compound	system	theory	remark	result
W(110) at a terrace loading of 0.9 Cl/nm²	etch step *W + *Cl → WCl(g) (the W is an adatom, and takes Cl from the terrace), surface area of 1.13 nm² per cell	RPBE//r2SCAN+rVV10	not checked against measurements; the open-shell product is less sure	reaction energy including product desorption 6.06 eV; ΔE$_{des}$ of the gaseous product 5.86 eV; product desorption energy from the most stable adsorption geometry found 6.35 eV
adsorbed cyclo-CCCH(O)CHCHCH on the (321) surface of molybdenum	-	r2SCAN+rVV10//rev-vdW-DF2	the same calculation in rev-vdW-DF2 missed its lab check	formation energy relative to H$_2$O(g), CH$_4$(g) and H$_2$(g) 4.85 eV